1. iron in Cmcm, orthorhombic: DFT-r2SCAN field gradient Vzz (Fe) -0.97 ×10²¹ V/m², field gradient's asymmetry (Fe) 0.30
2. Sc-Hf-Zr-Cu compound ScHfZrCu in P4mm, tetragonal: DFT-r2SCAN field gradient Vzz (Cu) -1.99 ×10²¹ V/m², field gradient's asymmetry (Cu) 0.00, quadrupole coupling size (Cu) 10.6 MHz, highest NQR line (Cu) 5.29 MHz
3. C7H5NO5 in P-1, triclinic: r2SCAN+rVV10 field gradient Vzz (N) -2.35 ×10²¹ V/m², field gradient's asymmetry (N) 0.15, quadrupole coupling size (N) 1.16 MHz, highest NQR line (N) 0.912 MHz
4. tungsten diarsenide in C2/m, monoclinic: DFT-r2SCAN field gradient Vzz (W) -14.6 ×10²¹ V/m², field gradient's asymmetry (W) 0.92
5. ordered Hf0.5Zr0.5O2 in P21, monoclinic: DFT-r2SCAN field gradient Vzz (Hf) 10.6 ×10²¹ V/m², field gradient's asymmetry (Hf) 0.99, quadrupole coupling size (Hf) 864 MHz, highest NQR line (Hf) 166 MHz, field gradient Vzz (Zr) 4.10 ×10²¹ V/m², field gradient's asymmetry (Zr) 0.95
6. cerium iridium boride CeIr4B4 in P42/n, tetragonal: DFT-r2SCAN field gradient Vzz (B) 1.28 ×10²¹ V/m², field gradient's asymmetry (B) 0.70, quadrupole coupling size (B) 1.26 MHz, highest NQR line (B) 0.678 MHz
7. Th2OsPt3Si4 in P-4m2: DFT-r2SCAN field gradient Vzz (Th) 11.5 ×10²¹ V/m², field gradient's asymmetry (Th) 0.38, quadrupole coupling size (Th) 868 MHz, highest NQR line (Th) 253 MHz
8. calcium copper oxide CaCu2O4 in I41/a, tetragonal: DFT-r2SCAN field gradient Vzz (Ca) -0.069 ×10²¹ V/m², field gradient's asymmetry (Ca) 0.00, quadrupole coupling size (Ca) 0.068 MHz, highest NQR line (Ca) 0.015 MHz, field gradient Vzz (Cu) -10.9 ×10²¹ V/m², field gradient's asymmetry (Cu) 0.20